Simulation summary

perite (PbBiO₂Cl) / DFT-r2SCAN / formation energy -1.43 eV per atom
wurtzite-derived zinc titanium nitride / DFT-r2SCAN / formation energy -1.06 eV per atom
Sr₂TmRuO₆ (space group P2₁/c, #14) / DFT-r2SCAN / formation energy -2.78 eV per atom
BaAl2SiS6 (space group P1) / DFT-r2SCAN / formation energy -1.44 eV per atom